DFT results

## AgCu₉ (P4/mmm)
MEAM (force field) results
lowest q = 0 optical phonon frequency ν_opt (minus sign if imaginary): 55.73 1/cm

## SrMgAu (Pnma)
DFT (PBEsol) results
lowest q = 0 optical phonon frequency ν_opt (minus sign if imaginary): 49.54 1/cm

## Hf₅Co₄Pd (P4/mmm)
PET-OMat-S (machine-learned potential) results
lowest q = 0 optical phonon frequency ν_opt (minus sign if imaginary): 33.90 1/cm

## Ir₃Rh₃Pt (R3̄)
DFT (PBEsol) results
lowest q = 0 optical phonon frequency ν_opt (minus sign if imaginary): 116.3 1/cm